{"compound": "(100)-oriented BaNiGa3 surface", "space_group": "#107", "system": "film thickness 6.6 Å", "method": "HSE06 hybrid DFT", "remark": "doubtful: it includes the strain energy of another functional's geometry", "surface energy per unit area [J m⁻²]": 0.79}